Computed values

crystal  case  method  remark  ΔE_sw [meV per 5-atom cell]
Ga2Se3 (monolayer, structure type α-In2Se3)  -1% equibiaxial strain, uniform 180° polarization switching, no cell relaxation  GGA-PBEsol  not checked against measurements; the gap closes away from the polar form, so it's sensitive to the k-mesh  92.69